Relaxed structures from a DFT study of randomly placed W atoms on Ni sites in NiSi (Pnma); 6.2 per 100 lattice sites, or 12% of the Ni sites

They can include metastable forms, forms that only their symmetry keeps from distorting, and reference structures, such as a clean host or a free molecule. Many lattices were held, and may come from another functional. Learned potentials proposed many of the starting structures, and made any amorphous part.

A periodic cell (84 Ni, 96 Si and 12 W atoms), relaxed in PBEsol with the lattice free:
192
Lattice="-0.0451 6.4245 -11.5234 -10.649 -6.4105 -5.7945 -10.5943 6.4012 5.7068" pbc="T T T"
Ni -10.785 -0.908 -15.476
Si -12.341 0.796 -14.921
Si -14.192 2.439 -13.972
Si -8.958 2.315 -13.89
Ni -10.658 0.776 -13.352
Ni -15.929 4.045 -13.344
Ni -10.569 4 -13.315
Ni -5.37 4.001 -13.27
Ni -13.245 0.789 -12.691
Ni -7.971 0.622 -12.58
Ni -13.175 4.04 -12.639
Ni -7.985 4.004 -12.561
Si -11.645 -0.804 -11.974
Si -6.356 2.333 -11.992
Si -11.583 2.388 -12.014
Si -11.546 5.653 -12.016
Si -6.378 5.665 -11.992
Si -16.847 5.486 -11.878
Si -15.02 0.827 -11.229
Si -14.885 4 -11.16
Si -9.703 0.762 -11.127
Si -9.686 3.999 -11.091
Si -4.48 4.09 -11.076
Si -9.77 -2.457 -10.99
Ni -13.406 -0.719 -10.519
Ni -13.292 2.324 -10.529
Ni -8.033 2.374 -10.45
Ni -2.695 5.55 -10.461
Ni -18.724 5.636 -10.452
Ni -13.261 5.688 -10.471
Ni -8.083 5.654 -10.486
Ni -8.055 -0.763 -10.397
Ni -15.945 2.42 -9.886
Ni -10.66 2.373 -9.791
Ni -5.426 2.42 -9.765
Ni -15.936 5.479 -9.751
Ni -10.684 5.636 -9.802
Ni -5.382 5.795 -9.796
Ni -10.683 -0.788 -9.738
Si -17.755 3.96 -9.293
Si -12.297 4 -9.204
Si -7.038 4.065 -9.181
Si -12.438 -2.199 -9.076
Si -12.302 0.776 -9.11
Si -7.043 0.813 -9.07
Si -1.742 3.969 -9.054
Si -17.591 7.14 -9.086
Si -12.347 7.229 -9.058
Si -7.106 7.16 -9.036
Si -14.144 2.356 -8.362
Si -14.329 -0.734 -8.265
Si -19.635 5.574 -8.328
Si -9.031 5.632 -8.27
Si -3.632 5.636 -8.288
Si -8.894 -0.794 -8.231
Si -8.969 2.404 -8.249
Si -3.759 2.458 -8.22
Si -14.182 5.598 -8.243
Si -14.329 8.801 -8.229
Si -8.941 8.821 -8.226
Ni -10.62 -2.198 -7.574
Ni -10.588 0.753 -7.583
Ni -15.851 0.966 -7.609
W -15.962 3.908 -7.616
Ni -10.626 3.975 -7.646
Ni -5.37 4.126 -7.642
Ni -15.891 7.106 -7.57
Ni -5.278 7.154 -7.578
Ni -10.643 7.272 -7.616
Ni -10.599 10.269 -7.559
Ni -5.376 0.794 -7.526
Ni -7.988 4.068 -6.955
Ni -7.921 -2.451 -6.943
Ni -13.291 -2.395 -6.933
Ni -13.229 0.813 -6.904
Ni -7.943 0.844 -6.866
Ni -13.201 3.939 -6.945
W -18.499 3.97 -6.858
Ni -2.674 4.034 -6.909
Ni -13.266 7.202 -6.869
Ni -7.998 7.169 -6.903
Ni -13.333 10.505 -6.877
Ni -7.927 10.493 -6.881
Si -11.513 -3.896 -6.3
Si -6.34 2.503 -6.302
Si -11.617 5.599 -6.276
Si -6.296 8.798 -6.328
Si -6.384 -0.838 -6.249
Si -11.609 -0.746 -6.187
Si -11.571 2.377 -6.244
Si -6.338 5.665 -6.221
Si -11.7 8.82 -6.235
Si -11.506 11.886 -6.228
Si -0.996 2.544 -6.129
Si -16.818 5.663 -6.077
Si -16.837 2.262 -6.01
Si -14.951 -2.372 -5.471
Si -9.714 7.207 -5.46
Si -9.732 -2.318 -5.437
Si -9.649 4.057 -5.444
Si -4.474 4.161 -5.442
Si -9.66 10.35 -5.368
Si -14.924 0.741 -5.318
Si -9.61 0.825 -5.327
Si -4.583 0.83 -5.274
Si -14.913 3.952 -5.322
Si -14.94 7.225 -5.339
Si -9.855 -5.696 -5.178
Ni -8.002 2.482 -4.769
Ni -8.016 8.744 -4.832
Ni -13.42 8.929 -4.756
Ni -13.215 -3.958 -4.714
W -8.042 -4.008 -4.741
Ni -8.036 -0.938 -4.683
Ni -13.271 -0.795 -4.712
Ni -18.683 2.288 -4.697
Ni -13.287 2.298 -4.713
Ni -2.892 2.749 -4.731
Ni -13.36 5.58 -4.732
Ni -8.004 5.717 -4.691
Ni -10.637 2.488 -4.057
Ni -5.454 2.54 -4.061
Ni -10.722 8.726 -4.075
Ni -10.67 -3.935 -3.979
Ni -15.952 -0.915 -4.031
Ni -5.467 -0.87 -4.022
Ni -10.616 -0.771 -3.981
Ni -15.942 5.64 -3.983
Ni -5.407 5.712 -4.01
Si -2.299 0.806 -3.871
Ni -15.886 2.34 -3.909
W -10.758 5.626 -3.907
W -0.31 2.278 -3.714
Si -17.611 3.974 -3.472
Si -7.025 0.8 -3.438
Si -12.39 3.878 -3.359
Si -12.474 7.346 -3.372
Si -12.247 -2.368 -3.337
Si -17.58 0.779 -3.33
Si -12.263 0.785 -3.328
Si -7.046 4.108 -3.344
Si -6.968 7.318 -3.332
Si -7.035 -2.402 -3.176
Si -3.727 -0.938 -2.581
Si -8.877 2.444 -2.596
Si -14.242 5.641 -2.564
Si -8.976 8.807 -2.617
Si -14.21 -0.891 -2.544
Si -19.528 2.399 -2.5
Si -3.77 2.516 -2.541
Si -8.9 -0.78 -2.426
Si -14.207 2.354 -2.374
Si -8.891 5.667 -2.41
Ni -15.9 4.075 -1.954
Ni -5.295 0.698 -1.931
Ni -10.51 0.831 -1.887
Ni -10.608 7.364 -1.857
Ni -15.834 0.664 -1.816
Ni -10.532 3.884 -1.828
Ni -5.26 4.121 -1.849
Ni -10.622 10.414 -1.823
Ni -21.014 0.739 -1.647
W -2.413 0.779 -1.404
Ni -13.241 0.634 -1.18
Ni -7.899 0.928 -1.174
Ni -13.232 4.114 -1.245
Ni -7.94 7.331 -1.134
W -18.456 0.778 -0.978
W -7.813 3.971 -0.956
W -13.248 7.207 -0.988
Si -16.693 2.456 -0.606
Si -11.48 5.529 -0.577
Si -11.54 2.344 -0.549
Si -6.115 2.279 -0.542
Si -6.224 5.796 -0.444
Si -15.085 4.048 0.223
Si -9.637 0.821 0.348
Si -4.197 0.801 0.3
Si -9.745 7.269 0.299
Si -15.02 0.648 0.406
Si -9.72 4.047 0.494
W -13.399 2.375 0.921
Ni -13.385 5.231 0.976
Ni -8.047 2.303 1.126
Ni -8.04 5.787 1.062
Ni -16.015 2.442 1.699
Ni -10.629 2.374 1.749
W -5.35 2.401 1.801
W -10.883 5.77 1.911
Si -7.072 4.081 2.354
Si -12.326 3.849 2.531
Si -8.903 5.549 3.265

A periodic cell (84 Ni, 96 Si and 12 W atoms), relaxed in PBEsol with the lattice free:
192
Lattice="-0.0114 -0.0139 -11.5684 -10.6515 -9.5735 -0.0222 -10.6488 9.5708 0.0015" pbc="T T T"
Si -9.666 -5.631 -11.253
Si -20.323 0.766 -11.267
Si -14.981 -5.492 -11.161
Si -4.32 -2.475 -11.164
Si -15.027 -2.352 -11.225
Si -9.797 0.745 -11.196
Si -4.343 0.7 -11.166
Si -15.001 0.789 -11.228
Si -15.042 3.952 -11.163
Si -9.761 4.063 -11.218
Si -9.68 -2.444 -11.095
Si -9.636 7.181 -11.1
W -8.001 2.377 -10.716
Ni -8.044 -0.66 -10.566
Ni -13.338 2.446 -10.554
Ni -8.053 -7.234 -10.512
Ni -8.073 -4.077 -10.521
Ni -13.354 -3.901 -10.472
Ni -13.357 -0.852 -10.45
Ni -2.695 -0.869 -10.53
Ni -2.77 2.338 -10.482
Ni -8.06 5.451 -10.479
Ni -18.735 -0.752 -10.447
Ni -13.319 5.526 -10.376
Ni -10.696 2.444 -9.897
Ni -5.28 2.394 -9.914
Ni -10.714 -4.146 -9.838
Ni -15.983 -3.863 -9.755
Ni -5.328 -0.959 -9.797
Ni -10.76 -0.841 -9.831
Ni -16.065 2.324 -9.828
Ni -10.729 5.569 -9.757
Ni -10.648 8.859 -9.775
W -10.755 -7.211 -9.719
W -5.412 -4.008 -9.579
W -16.095 -0.758 -9.644
Si -7.146 -2.309 -9.242
Si -12.385 0.826 -9.24
Si -6.868 0.779 -9.189
Si -7.099 -5.718 -9.12
Si -12.481 -5.552 -9.137
Si -17.776 -2.503 -9.141
Si -12.327 -2.396 -9.064
Si -1.77 0.694 -9.108
Si -12.294 3.912 -9.057
Si -6.958 3.965 -9.084
Si -12.305 7.188 -9.104
Si -17.77 0.895 -9.009
Si -8.925 -0.755 -8.438
Si -14.261 2.372 -8.392
Si -8.821 2.395 -8.382
Si -9.064 -3.997 -8.341
Si -3.581 -0.85 -8.334
Si -3.714 2.327 -8.273
Si -9.008 5.468 -8.263
Si -14.276 -3.936 -8.198
Si -19.605 -0.809 -8.227
Si -14.227 -0.729 -8.168
Si -8.949 -7.153 -8.144
Si -14.2 5.522 -8.022
Ni -10.698 -5.577 -7.609
Ni -15.968 -2.38 -7.553
Ni -10.613 -2.186 -7.557
Ni -5.241 0.619 -7.626
W -10.585 0.833 -7.643
Ni -15.929 3.746 -7.579
Ni -5.219 4.002 -7.629
Ni -10.59 7.209 -7.615
Ni -10.648 -8.857 -7.54
Ni -5.277 -2.233 -7.513
Ni -15.934 0.968 -7.531
Ni -10.572 3.781 -7.51
Ni -13.33 -5.675 -6.981
Ni -7.947 -5.477 -6.962
Ni -13.276 -2.303 -6.883
Ni -2.603 -2.304 -6.912
Ni -7.882 0.716 -6.916
Ni -2.639 0.751 -6.91
Ni -13.29 0.919 -6.905
Ni -13.225 3.782 -6.899
Ni -8.007 7.064 -6.929
W -7.926 -2.424 -6.839
Ni -18.639 0.8 -6.842
W -7.846 3.917 -6.676
Si -6.062 -4.082 -6.378
Si -11.6 -3.942 -6.36
Si -11.657 -7.206 -6.28
Si -16.965 -0.745 -6.308
Si -6.186 2.176 -6.259
Si -11.538 5.523 -6.347
Si -16.904 -3.905 -6.231
Si -0.958 -0.817 -6.195
Si -11.694 -0.716 -6.107
Si -6.261 -0.722 -6.064
Si -17.027 2.395 -6.14
Si -11.59 2.357 -6.019
Si -9.782 -5.608 -5.474
Si -4.4 3.881 -5.478
Si -20.337 0.798 -5.353
Si -14.922 0.847 -5.373
Si -15.079 3.804 -5.377
Si -9.735 7.19 -5.416
Si -15.147 -2.333 -5.334
Si -9.876 -2.282 -5.297
Si -4.415 -2.243 -5.333
Si -9.636 0.774 -5.308
Si -4.201 0.795 -5.315
Si -9.735 3.929 -5.181
W -13.39 -3.991 -4.777
W -8.021 -3.957 -4.792
Ni -18.716 -0.834 -4.792
W -13.422 5.566 -4.842
Ni -13.299 -7.056 -4.667
Ni -8.098 -7.047 -4.705
Ni -2.638 -0.921 -4.677
Ni -8.116 5.707 -4.712
Ni -13.398 -0.927 -4.645
Ni -8.081 -0.927 -4.627
Ni -13.348 2.515 -4.624
Ni -8.095 2.294 -4.498
Ni -16.057 -4.18 -4.09
Ni -5.385 -4.021 -4.066
Ni -16.047 -0.617 -4.083
Ni -10.696 -7.203 -4.022
Ni -10.643 -4.017 -4.02
Ni -10.725 5.63 -4.023
Ni -10.699 8.753 -3.995
Ni -10.752 -0.711 -3.897
Ni -5.317 -0.652 -3.926
Ni -16.053 2.269 -3.944
W -5.459 2.371 -3.861
Ni -10.665 2.324 -3.832
Si -17.709 -2.367 -3.469
Si -17.766 0.803 -3.391
Si -1.689 0.784 -3.376
Si -12.265 -5.581 -3.273
Si -6.971 -5.63 -3.276
Si -12.277 -2.416 -3.272
Si -12.41 0.817 -3.347
Si -7.157 4.105 -3.31
Si -6.939 -2.376 -3.248
Si -7.116 0.636 -3.232
Si -12.344 4.024 -3.247
Si -12.34 7.138 -3.248
Si -8.989 -7.187 -2.471
Si -19.623 -0.839 -2.537
Si -3.559 -0.813 -2.464
Si -14.241 -0.674 -2.485
Si -14.313 5.573 -2.483
Si -9.01 5.653 -2.541
Si -14.109 -4.111 -2.407
Si -8.94 -3.936 -2.432
Si -8.999 -0.854 -2.447
Si -14.334 2.391 -2.443
Si -3.582 2.406 -2.374
Si -8.97 2.39 -2.251
W -15.846 -2.438 -2.014
Ni -10.614 -8.85 -1.878
Ni -10.558 -5.567 -1.835
Ni -10.621 -2.381 -1.759
Ni -5.252 -2.371 -1.779
Ni -16.002 0.716 -1.849
Ni -5.216 0.671 -1.775
Ni -10.687 0.755 -1.777
Ni -15.941 3.979 -1.791
Ni -10.654 4.078 -1.804
Ni -5.285 4.215 -1.789
Ni -10.617 7.186 -1.777
Ni -18.613 0.733 -1.179
Ni -7.992 4.173 -1.162
Ni -7.924 -5.602 -1.12
Ni -13.208 -2.339 -1.103
Ni -7.979 0.659 -1.133
Ni -2.575 0.786 -1.108
Ni -13.267 0.853 -1.103
Ni -13.323 4.004 -1.081
Ni -13.275 7.153 -1.082
Ni -7.984 7.167 -1.147
Ni -13.181 -5.679 -1.033
Ni -7.95 -2.373 -1.034
Si -6.156 2.439 -0.696
Si -11.572 -7.239 -0.48
Si -11.646 -3.987 -0.461
Si -16.974 2.33 -0.477
Si -11.634 2.442 -0.511
Si -6.285 -3.991 -0.417
Si -16.948 -0.84 -0.417
Si -11.646 -0.808 -0.399
Si -6.266 -0.809 -0.408
Si -0.961 -0.82 -0.427
Si -11.654 5.611 -0.398
Si -6.297 5.648 -0.348

A periodic cell (84 Ni, 96 Si and 12 W atoms), relaxed in PBEsol with the lattice free:
192
Lattice="5.3444 0.0562 -11.5527 10.742 6.3338 5.7668 5.3522 -12.6989 0.071" pbc="T T T"
Si 6.274 -2.599 -11.072
W 7.875 -0.797 -10.566
Ni 8.034 -7.165 -10.391
Ni 8.066 -3.874 -10.403
Ni 10.692 -3.873 -9.764
Ni 10.694 -10.064 -9.718
Ni 10.692 -7.13 -9.699
Ni 5.305 -0.931 -9.674
Si 9.04 -5.51 -9.089
Si 8.984 0.826 -9.072
Si 9.008 -8.668 -8.972
Si 14.363 -8.613 -9.04
Si 9.002 -2.361 -8.985
Si 12.36 -3.886 -8.264
Si 12.313 -0.739 -8.27
Si 12.507 -10.143 -8.195
Si 7.111 -7.09 -8.198
Si 12.396 -7.065 -8.161
Si 7.064 -3.982 -8.181
Si 7.138 -0.891 -8.148
Si 12.161 2.164 -8.146
W 5.442 0.867 -7.766
Ni 16.078 -8.643 -7.572
Ni 10.723 -5.506 -7.567
Ni 10.754 -8.739 -7.503
Ni 16.095 -5.536 -7.532
Ni 5.4 -2.368 -7.49
Ni 10.685 -2.315 -7.499
Ni 10.585 0.694 -7.509
W 13.547 3.881 -7.079
Ni 13.409 -5.407 -6.856
Ni 8.067 0.869 -6.873
Ni 8.073 -8.695 -6.82
Ni 13.461 -8.61 -6.802
Ni 8.098 -5.517 -6.828
Ni 8.074 -2.476 -6.763
Ni 13.362 0.713 -6.762
W 18.922 -5.643 -6.658
W 13.463 -2.299 -6.748
Si 9.743 -7.109 -6.179
Si 4.364 -0.755 -6.198
Si 9.711 2.437 -6.238
Si 9.733 -10.246 -6.108
Si 15.096 -7.064 -6.134
Si 9.756 -3.964 -6.115
Si 15.139 -3.993 -6.111
Si 9.628 -0.795 -6.111
Si 15.2 -0.64 -6.115
Si 15.152 2.214 -6.061
Si 15.264 5.447 -5.999
Si 11.679 3.978 -5.47
Si 11.7 -5.482 -5.363
Si 6.257 0.854 -5.387
Si 6.314 -8.702 -5.346
Si 11.705 -8.646 -5.3
Si 6.364 -5.562 -5.345
Si 17.002 -5.506 -5.282
Si 6.326 -2.392 -5.265
Si 11.626 -2.328 -5.258
Si 17.023 -2.327 -5.266
Si 11.591 0.818 -5.256
Si 17.216 0.8 -5.303
Ni 7.936 2.4 -4.765
Ni 7.967 -7.177 -4.695
Ni 2.711 -0.765 -4.654
Ni 7.886 -0.672 -4.699
Ni 7.988 -10.219 -4.644
Ni 13.318 -7.062 -4.633
Ni 7.941 -4 -4.594
Ni 18.728 -3.762 -4.643
Ni 13.361 -0.65 -4.616
Ni 13.353 2.338 -4.642
Ni 13.398 5.344 -4.601
Ni 13.347 -3.963 -4.537
Ni 5.347 -7.108 -3.953
Ni 10.708 -7.024 -3.977
Ni 5.267 -0.742 -3.98
Ni 10.667 2.545 -3.997
Ni 10.62 -10.24 -3.934
Ni 5.376 -4.052 -3.938
Ni 15.992 -3.99 -3.903
Ni 10.578 -0.818 -3.934
Ni 16.111 -0.658 -3.921
Ni 16.074 2.213 -3.865
W 16.012 -7.173 -3.786
W 10.575 -3.941 -3.747
Si 19.675 -5.508 -3.521
Si 3.704 -2.422 -3.36
Si 9.022 0.901 -3.37
Si 9.012 -8.663 -3.29
Si 8.885 -5.662 -3.258
Si 14.395 -2.278 -3.346
Si 8.837 -2.244 -3.295
Si 3.636 0.889 -3.332
Si 14.268 -8.772 -3.234
Si 14.318 -5.506 -3.164
Si 14.36 0.804 -3.207
Si 14.426 3.842 -3.236
Si 6.984 2.489 -2.579
Si 17.813 -3.897 -2.486
Si 6.967 -0.736 -2.514
Si 12.403 -0.743 -2.5
Si 6.974 -10.313 -2.449
Si 7.063 -7.161 -2.443
Si 12.417 -7.145 -2.394
Si 7.045 -3.935 -2.36
Si 1.859 -0.734 -2.387
Si 12.408 2.36 -2.432
Si 17.929 -7.19 -2.301
Si 12.474 -3.919 -2.256
Ni 5.444 -8.647 -1.761
Ni 10.676 -8.642 -1.775
Ni 10.644 -5.723 -1.79
Ni 5.375 -2.409 -1.823
Ni 16.148 -2.283 -1.822
Ni 10.654 -2.162 -1.784
Ni 10.753 0.788 -1.787
Ni 5.354 0.871 -1.82
Ni 5.388 -5.614 -1.749
Ni 16.25 -5.473 -1.75
Ni 16.155 0.739 -1.741
Ni 10.834 3.931 -1.728
Ni 2.765 -2.535 -1.163
Ni 8.032 -8.782 -1.077
Ni 13.432 -8.804 -1.051
Ni 7.997 -5.575 -1.064
Ni 13.46 -5.581 -1.06
Ni 18.855 -5.461 -1.116
Ni 8.026 -2.181 -1.08
Ni 13.494 -2.226 -1.119
Ni 2.705 0.982 -1.116
Ni 13.438 0.756 -1.04
W 8.063 0.948 -1.012
Ni 13.507 3.895 -1.012
Si 9.685 -3.923 -0.574
Si 4.357 -0.808 -0.571
Si 15.17 -7.1 -0.462
Si 15.202 -3.917 -0.493
Si 9.737 -10.229 -0.39
Si 9.625 -7.166 -0.374
Si 4.428 -3.988 -0.408
Si 15.143 -0.787 -0.365
Si 15.16 2.34 -0.399
Si 9.944 2.425 -0.357
Si 4.395 -7.154 -0.346
Si 9.742 -0.715 -0.285
Si 11.556 -5.623 0.259
Si 11.638 -2.203 0.256
Si 6.365 -8.699 0.436
Si 17.163 -5.497 0.385
Si 6.352 -2.356 0.417
Si 6.099 0.761 0.435
Si 11.613 -8.63 0.453
Si 6.328 -5.561 0.483
Si 11.774 0.703 0.51
Si 11.774 3.988 0.492
Si 6.282 -11.76 0.619
Ni 13.308 -7.01 0.959
W 13.285 -3.935 1.022
Ni 7.951 -7.148 1.139
Ni 7.98 -3.953 1.055
Ni 13.423 -0.935 1.137
Ni 7.888 -0.626 1.138
Ni 13.429 2.323 1.069
Ni 8.064 -10.311 1.173
W 7.975 2.378 1.193
Ni 10.603 -7.02 1.806
Ni 16.266 -6.983 1.824
Ni 16.096 -3.988 1.761
W 10.721 -3.893 1.814
Ni 5.25 -0.88 1.762
Ni 10.763 2.32 1.775
Ni 5.253 2.411 1.759
Ni 10.725 -0.873 1.884
Si 9.185 4.304 2.163
Si 8.904 -2.257 2.446
Si 8.935 -5.55 2.503
Si 14.447 -5.559 2.531
Si 14.424 0.704 2.454
Si 14.46 -2.41 2.573
Si 9.094 0.728 2.651
Si 12.403 -7.122 3.211
Si 12.606 2.208 3.216
Si 12.475 -0.883 3.377
Si 12.515 -4.002 3.459
W 10.836 3.838 3.891
Ni 10.933 0.812 4.019
Ni 10.781 -2.377 4.098
Ni 16.22 -5.683 4.155
Ni 13.543 0.74 4.719
Ni 13.477 -2.409 4.785
Si 15.207 -3.901 5.397
